DFT results

Crystal	Space group	System	Theory	Remark	Result	lab value
Ta3Fe2IrC	#227	-	DFT-PBE	-	ΔE_f -0.43 eV/atom	-
InAlN2	#156	lattice parameters set to GaAlN2 values	GW (G0W0 from PBE)	-	computed energy gap 2.61 eV	Al0.5In0.5N (alloy, wurtzite, P63mc): optical gap = 2.56 eV (film, sputtered on sapphire, degenerate n-type 10^20-10^21 cm-3, Burstein-Moss shifted)
ZnSiO3	C2/m	-	DFT-PBE	without LO-TO splitting	highest phonon wavenumber at q = 0 (without LO–TO splitting) 879 cm⁻¹	-
AgCu4Al5	#12	-	DFT-PBE	-	computed energy gap 0.00 eV	-